DFT results

PBEsol gives a H$_{\mathrm{i}}$ (q = 0) center in WTaN$_2$ (Pmm2) (32-atom supercell, elemental reference states) a ΔE$_f$ of 1.71 eV.